Simulation summary

compound  space group  case  method  result
TaLaN₂F₂  Cmc2₁  under +2.25% shear between [001] and [010]  PBE  E(ε) − E(0) 0.942 meV/atom; stress in shear 0.889 GPa
Ge₂SiC  P4̄m2  under biaxial strain of +1% in the (001) plane  PBEsol  density of states within about 0.2 eV of the Fermi energy 0.071 states/eV per atom; E(ε) − E(0) 1.767 meV/atom; average in-plane stress (tensile positive) 1.941 GPa